formula & symmetry & case & method & atomic volume [Å^3/atom] \\
\hline
trigonal Bi$_{3}$Ga$_{2}$In & P3m1, #156 & biaxially strained by +0.75% in the (10$\bar{1}$0) plane & PET-OMAD-S (machine-learned potential) & 34.0 \\